DFT results

Compound & Case & Method & Remark & Activation energy relative to the separately adsorbed reactants [eV] \\
\hline
the reaction C2H5* + O* → CH3CH* + OH* on Rh(100) & - & optB88-vdW//rev-vdW-DF2 & the same calculation in rev-vdW-DF2 missed its lab check & 0.89 \\
reaction Hf(N(CH3)2)4* + H* → Hf(N(CH3)2)3* + HN(CH3)2* on Hf/N-terminated HfN(100) & - & rev-vdW-DF2 & this method missed its lab check; the saddle is only one stage's, and another may be higher; a lower minimum lies just before the saddle; DFT didn't follow the whole path & 1.60 \\
H$_{2}$* + F* → HF* + H* over Ru(0001) at an F precoverage of 11.8 per nm² & 1.02 nm² cell & rev-vdW-DF2 & this method missed its lab check on clean surfaces' barriers & 0.63 \\